Simulation summary

Compound  Symmetry  System  Method  Computed band gap [eV]
CuGaI4  #82  under biaxial strain of +2.25% in the (001) plane  GLLB-SC  3.12